Calculated properties

Calculations on 2H-NaTaS2 (temperature: 300) with Boltzmann equation in PET-MAD, on a structure that the potential relaxed and DFT didn't yield a mean LTC at 300 K (phonon Boltzmann equation, machine-learned force field) of 14.39 W m-1 K-1, a highest principal lattice thermal conductivity at 300 K from the Peierls–Boltzmann equation with a machine-learned force field of 18.65 W m-1 K-1, a lowest directional lattice thermal conductivity at 300 K from the Boltzmann transport equation with a machine-learning interatomic potential of 5.88 W m-1 K-1, a max-to-min anisotropy ratio of the phonon thermal conductivity at 300 K from BTE calculations with a machine-learned force field of 3.17, an average isotopically pure lattice thermal conductivity at 300 K (BTE, machine-learning potential) of 14.45 W m-1 K-1 and an average fractional linewidth Γ/ω at T = 300 K from the phonon BTE with an ML potential of 1.0 %.
Calculations on calcium metaborate (#15) (temperature: 300) with Boltzmann equation in PET-MAD, on a structure that the potential relaxed and DFT didn't yield a mean LTC at 300 K (phonon Boltzmann equation, machine-learned force field) of 5.00 W m-1 K-1, a highest principal lattice thermal conductivity at 300 K from the Peierls–Boltzmann equation with a machine-learned force field of 9.12 W m-1 K-1, a lowest directional lattice thermal conductivity at 300 K from the Boltzmann transport equation with a machine-learning interatomic potential of 2.25 W m-1 K-1, a max-to-min anisotropy ratio of the phonon thermal conductivity at 300 K from BTE calculations with a machine-learned force field of 4.06, an average isotopically pure lattice thermal conductivity at 300 K (BTE, machine-learning potential) of 5.21 W m-1 K-1 and an average fractional linewidth Γ/ω at T = 300 K from the phonon BTE with an ML potential of 3.9 %.